compound	space group	method	result	experiment
N₆Nb₅Ta	P-6m2, #187	PW91	electronic density of states near the Fermi level (within about 0.4 eV) 0.208 states/eV per atom	-
InLiO	P4/mmm, #123	DFT-LDA	electronic density of states near the Fermi level (within about 0.2 eV) 0.144 states/eV per atom	-
2H-SeZn	-	r²SCAN	theoretical min. direct gap 1.947 eV	band gap 2.8 eV (wurtzite, 0 K, direct)
BCo₆NZn₂	P4/mmm, #123	MACE-MPA-0 (machine-learned potential)	elastic stiffness c44 69.10 GPa	-